Calculated properties

## BaSr2Pd2 (110) [No. 36], 13.2 Å slab
DFT (r2SCAN) results
DOS within ~0.2 eV of EF: 0.490 states/eV per atom

## Mg3TiRh4 (10-10) [No. 166], 6.3 Å slab
DFT (LDA) results
DOS within ~0.2 eV of EF: 0.612 states/eV per atom

## Al2Cu (010) [No. 11], 9.7 Å slab
DFT (LDA) results
remark: doubtful
DOS within ~0.2 eV of EF: 0.300 states/eV per atom

## CrIr (101) [No. 123], 8.6 Å slab
WC results
DOS within ~0.2 eV of EF: 1.046 states/eV per atom

## titanium (10-11) [No. 191], 15.9 Å slab
DFT-PBEsol results
DOS within ~0.2 eV of EF: 1.276 states/eV per atom

## CaPt2Ga2, (100)-cut slab, thickness ≈ 8 Å, indices referred to the ordered cell
vdW-DF3-opt2 results
DOS within ~0.2 eV of EF: 0.449 states/eV per atom

## Sc5Rh4Sn (110) [No. 123], 6.7 Å slab
DFT-PBEsol results
DOS within ~0.2 eV of EF: 0.691 states/eV per atom

## Co2AgCu (100) [No. 139], 5.3 Å slab
hybrid DFT (HSE06) results
remark: doubtful
DOS within ~0.2 eV of EF: 0.268 states/eV per atom
spin polarisation in the vicinity of the Fermi level: -1.98 %